Computed values

| crystal | space group | functional | formation energy per atom [eV per atom] |
|---|---|---|---|
| brownmillerite-type Sr2MnGaO5 | - | r2SCAN+U+rVV10 | -2.66 |
| Li2NbCoAs2 | P-4m2 | DFT-r2SCAN | -0.59 |
| K3Os4O12 | P4/mmm | DFT-r2SCAN | -1.35 |
| Rb3AuHg2Pb2 | C2/m | r2SCAN+rVV10 | -0.26 |
| Hf3WOs4 | I4/mmm | DFT-r2SCAN | -0.41 |
| elpasolite Rb2NaAlF6 | - | DFT-r2SCAN | -3.48 |
| Fe2GeO5 | C2/c | r2SCAN+U | -1.76 |
| Mg2RuB2 | Immm | DFT-r2SCAN | -0.19 |
| InMo3S3 | P6_3/m | DFT-r2SCAN | -0.61 |
| K2NiP2 | Cmcm | DFT-PBE | -0.49 |
| ScNiSb | Pnma | DFT-PBE | -0.76 |
| MnTcO3 | R3c | DFT-HSE06 | -1.72 |
| Ba3BN3 | P4/mmm | DFT-r2SCAN | -1.00 |
| Na3BAs2 | Ibam | DFT-r2SCAN | -0.28 |
| PoTe | R3 | r2SCAN+rVV10 | 0.02 |
| TmAg4Al | P6_3mc | DFT-r2SCAN | -0.24 |